First-principles data

Task: estimate the PBE result for WMo2Re5 (space group Cmmm).
Answer: bulk elastic modulus 322 GPa

Task: estimate the r²SCAN result for calcium ferrate(IV) (space group Pnma).
Answer: bulk elastic modulus 178 GPa

Task: estimate the r²SCAN result for NiCu2 (space group I4/mmm).
Answer: bulk elastic modulus 186 GPa

Q: What does r2SCAN+rVV10 give for Rb2TiN2 (space group Ibam)?
A: The bulk elastic modulus is 46 GPa.

Q: What does r2SCAN+rVV10 give for rubidium oxide (space group P-3m1)?
A: The bulk elastic modulus is 11 GPa.

Task: estimate the r²SCAN result for cesium aluminate (space group Fd-3m).
Answer: bulk elastic modulus 102 GPa

Task: estimate the r²SCAN result for C14 TaCr2.
Answer: bulk elastic modulus 260 GPa

Task: estimate the r2SCAN+rVV10 result for Gd2Mn2I (space group P-6m2).
Answer: bulk elastic modulus 46 GPa